amorphous In-Ga oxide (In:Ga = 1:5), Ga atom (bonded to 4 O; 2.86 Å from the defect) at an O vacancy (charge 0; the missing O was bonded to 1 In and 2 Ga; nearest metals Ga at 1.4 Å, In at 2.0 Å, Ga at 2.7 Å, Ga at 2.9 Å and Ga at 3.3 Å) by DFT (r2SCAN) (remark: such values missed their lab check; a learned potential made the glass) => C_Q(⁷¹Ga) 26.0 MHz, electric field gradient asymmetry parameter 0.70
a-Ga-Zn-O (cation ratio Ga:Zn = 5:1), Ga atom (bonded to 5 O at 1.89 to 2.08 Å), defect-free, melt-quenched sample 8 by LAK on r²SCAN geometries (remark: such values missed their lab check; a learned potential made the glass) => C_Q(⁷¹Ga) 18.8 MHz